Formula, Case, Method, Remark, O 1s XPS binding energy shift vs. the mean over O atoms in the defect-free film [eV]
non-crystalline InGaZnO4 formed by cooling at 270 kelvin per picosecond, "O atom (neighbours Ga at 1.80 Å (which has 4 O), Zn at 1.93 Å (5 O), In at 2.10 Å (6 O)), pristine structure from quench run 2", HSE06 ΔSCF on r²SCAN geometries, not checked against measurements; a learned potential made the glass, -0.49